Simulation summary

[r2SCAN] Sr2AgAuCu2Si4 (C222): N(E) within ~0.4 eV of EF = 0.307 states/eV per atom, polycrystalline shear modulus in the Voigt-Reuss-Hill approximation = 51.95 GPa, isotropic Young's modulus in the Voigt–Reuss–Hill (VRH) scheme = 130.6 GPa, Γ-point frequency of the computational cell's topmost phonon branch = 370.0 1/cm, ΔE_mix vs. I-4m2 SrAuCuSi2 and I-4m2 SrAgCuSi2 = -1.013 meV atom⁻¹, νH = 0.257
[SOGGA] Y2InN (C2/m): N(E) within ~0.4 eV of EF = 0.583 states/eV per atom
[r2SCAN] CaCo2SiP (Fmm2): N(E) within ~0.4 eV of EF = 0.576 states/eV per atom
[LDA] Ca6AgAuSn4 (I4/mmm): N(E) within ~0.4 eV of EF = 0.454 states/eV per atom
[HSE06] Sc4HfZrCo6 (I4/mmm): N(E) within ~0.4 eV of EF = 0.374 states/eV per atom, spin polarisation near the Fermi level = 16.25 %, highest spin moment of any atom = 1.532 μB
[SCAN+rVV10] Ag3O2 (R-3m): N(E) within ~0.4 eV of EF = 0.526 states/eV per atom
[BLYP] Co2NbSi2 (Fmmm): N(E) within ~0.4 eV of EF = 0.682 states/eV per atom
[r2SCAN] MgZnZr2Bi2 (Imma): N(E) within ~0.4 eV of EF = 0.438 states/eV per atom, Γ-point frequency of the computational cell's topmost phonon branch = 258.6 1/cm, ΔE_mix vs. P4/nmm MgZrBi and P4/nmm ZnZrBi = 12.06 meV atom⁻¹